Ti5Ge3N (space group P63/mcm, No. 193), C substituting for N, 1 in 4 by HSE12s (remark: doubtful: the average over energy may be far from the value at the Fermi level itself, and can even change the other way) -> DOS near E_F (about ±0.4 eV) 0.429 states/eV per atom
SrRuIrO6 (space group P312) by DFT (PBEsol) -> DOS near E_F (about ±0.4 eV) 0.581 states/eV per atom, spin polarisation of the electronic states near the Fermi level 13.02 %, largest local magnetic moment (spin contribution) 0.668 Bohr magnetons
UReB4 (space group Cmmm, No. 65) by N12 -> DOS near E_F (about ±0.4 eV) 0.774 states/eV per atom
Sc2PtSn (space group P21/m, No. 11) by HSE06 hybrid DFT (remark: doubtful: the average over energy may be far from the value at the Fermi level itself, and can even change the other way) -> DOS near E_F (about ±0.4 eV) 0.206 states/eV per atom
SrPdIn (space group Pnma, No. 62), Pt substituting for Pd, 1 in 8 by SOGGA11 -> DOS near E_F (about ±0.4 eV) 0.528 states/eV per atom
TaMo3Ge4Si4 (space group Pm), As substituting for Si (next to 3 Ge, 3 Mo, 2 Si and 2 Ta), 1 in 8 by r2SCAN meta-GGA -> DOS near E_F (about ±0.4 eV) 0.162 states/eV per atom
PtNi2Si3 (space group R3m, No. 160) by HSE06 hybrid DFT -> DOS near E_F (about ±0.4 eV) 0.330 states/eV per atom
CsCl-type ruthenium monosilicide, Sb substituting for Ru, 1 in 16 by DFT (PBEsol) -> DOS near E_F (about ±0.4 eV) 0.301 states/eV per atom
SnSi3CGe3 (space group Pmm2, No. 25), neutral Ge-on-Sn antisite, 32-atom cell by MS1 -> DOS near E_F (about ±0.4 eV) 0.102 states/eV per atom
Sn3Ge3Si (space group Cm, No. 8), N substituting for Ge (site 3 of 6), 16.7% N by r2SCAN meta-GGA -> DOS near E_F (about ±0.4 eV) 0.165 states/eV per atom
BaNi2Ge (space group R-3m, No. 166), Ag substituting for Ni, 1 in 16 by SG4 -> DOS near E_F (about ±0.4 eV) 0.707 states/eV per atom
VRh3 (space group Pm-3m, No. 221), Ti substituting for vanadium, 25% Ti by HSEsol -> DOS near E_F (about ±0.4 eV) 0.406 states/eV per atom
La2IrNi4Sb3 (space group P-4m2, No. 115) by vdW-DF-C09 -> DOS near E_F (about ±0.4 eV) 0.920 states/eV per atom
VNi2Ga (space group Fm-3m, No. 225), Ti substituting for vanadium, 1 in 8 by HSE06 hybrid DFT -> DOS near E_F (about ±0.4 eV) 0.513 states/eV per atom
NiAl6 (space group P-1, No. 2) by DFT (PBEsol) -> DOS near E_F (about ±0.4 eV) 0.383 states/eV per atom
YCo2Zn10 (space group C2/m, No. 12) by DFT (PBEsol) (remark: doubtful: it relaxed to a cell whose proportions differ from the given one's by over 8%) -> DOS near E_F (about ±0.4 eV) 0.516 states/eV per atom, spin polarisation of the electronic states near the Fermi level -21.99 %, largest local magnetic moment (spin contribution) 1.082 Bohr magnetons